[LAK on r²SCAN geometries] amorphous InGaZnO4 with a low mass density of 5.53 g cm⁻³, O atom (neighbours Ga at 1.93 Å (which has 4 O), Ga at 1.96 Å (4 O), Ga at 1.97 Å (4 O), Ga at 2.13 Å (5 O); 2.21 Å from the defect) at an O vacancy (charge +2; the missing O was bonded to 2 Ga and 1 Zn; nearest metals Ga at 1.8 Å, Zn at 2.0 Å, Ga at 2.1 Å, Ga at 3.3 Å and Ga at 3.7 Å) (remark: such values missed their lab check; a learned potential made the glass): oxygen-17 quadrupolar coupling C_Q = -1.74 MHz, ηQ = 0.75